Calculated properties

r2SCAN meta-GGA run on MoWNb (space group #42) finished: net magnetization = 0.00 Bohr magnetons per atom
B3LYP run on ordered In2Ge0.25Si1.75O7 (space group #8) finished: net magnetization = 0.00 Bohr magnetons per atom